{"formula": "GaIn3Sb4 subjected to a strain of −2%", "xc": "golden rule on k·p from HSE with spin-orbit coupling, exact exchange interpolated by composition", "second-order radiative rate coefficient B [10⁻¹⁰ cm³/s]": 1.18}
{"formula": "Na2MoO4", "sg": "No. 12", "xc": "r2SCAN meta-GGA", "ΔEf [eV per atom]": -2.19, "expt.": "Na2MoO4 (Fd-3m): formation enthalpy -364 kcal/mol, or -2.25 eV/atom (298 K)"}
{"formula": "LaNiP (1 1 2) surface", "sg": "No. 109", "xc": "learned potential, on a structure that it relaxed and DFT didn't", "E_ads(H) from an ML potential on its own relaxed geometry without DFT relaxation [eV]": -0.84, "E_ads(N) from an ML potential on its own relaxed geometry without DFT relaxation [eV]": -0.39, "ΔE_H* − ΔE_N* (ML potential, geometry relaxed by the same potential and not by DFT) [eV]": -0.45}
{"formula": "Ge: germanium with 1 As added and 2 Ge removed, in charge state +1, structure eb9b28", "xc": "PBEsol", "E − E_initial [eV]": 0.34}
{"formula": "rutile-type RuO2", "xc": "DFT (PBE)", "ΔEf [eV per atom]": -1.02, "expt.": "formation enthalpy -72.8 kcal/mol (298 K)"}
{"formula": "BaRu2Ge2", "sg": "No. 70", "xc": "DFT (PBE)", "crystal density [g/cc]": 7.33, "decomposition energy (negative if stable) [meV/atom]": -103, "cohesion energy [eV per atom]": 5.03, "density of states at the Fermi level [per eV per atom]": 0.30}
{"formula": "Ba5Cl2F8", "sg": "No. 160", "xc": "r2SCAN meta-GGA", "volume per atom [A^3/atom]": 20.9}
{"formula": "PbV2O7", "sg": "R-3", "xc": "r²SCAN+U", "magnetization M [μB/atom]": 0.00}
{"formula": "Th4CN3", "sg": "No. 221", "xc": "r2SCAN meta-GGA", "volume per atom [A^3/atom]": 17.8}
{"formula": "aluminum contact to the (110) face of silicon through a spacer of AlP 2 planes thick", "xc": "DFT (PBEsol)", "log10 of the midgap density of states [per eV and cm²]": 13.58, "separation work [J m-2]": 2.04}
{"formula": "BaCuAu (10-12) surface", "sg": "No. 194", "xc": "r²SCAN+rVV10", "surface formation energy [J m-2]": 0.73}
{"formula": "HfTeO4", "sg": "No. 14", "xc": "r²SCAN+D4", "crystal density [g/cc]": 8.18}